Computed values

Task: estimate the PBEsol on HSE06 geometries result for the Cuᵢ–Ca_Al pair in sapphire (aluminum oxide) (charge +2, spin 1, about C1 symmetry, nucleus: Ca with 6 O at 2.05 to 2.33 Å, part of the defect, 3.88 Å from the atom with the most spin).
Answer: quadrupole coupling eQVzz/h of ⁴³Ca -4.41 MHz and net spin on the atom (in its Voronoi cell) 0.003 electrons

Q: What does PBEsol on HSE06 geometries give for the Ca_Ga–Al_Ga pair in monoclinic gallium(III) oxide (charge +1, spin 1, on the Ga site with 6 O at a mean 2.00 Å and the Ga site with 6 O at a mean 2.00 Å, about C1 symmetry, nucleus: Ca with 6 O at 2.12 to 2.31 Å, part of the defect, 2.31 Å from the atom with the most spin) (remark: the sign means little, as η is near 1)?
A: The quadrupole coupling eQVzz/h of ⁴³Ca is 3.53 MHz.

Q: What does DD-PBE0 on HSE06 geometries give for the N_O–Ca_Y pair in bixbyite yttria (charge -1, spin 1/2, on the Y site with 6 O at a mean 2.28 Å, about C1 symmetry, nucleus: Ca with 5 O at 2.29 to 2.41 Å and 1 N at 2.51 Å, part of the defect, 2.51 Å from the atom with the most spin)?
A: The quadrupole coupling eQVzz/h of ⁴³Ca is 2.07 MHz and the net spin on the atom (in its Voronoi cell) is 0.033 electrons.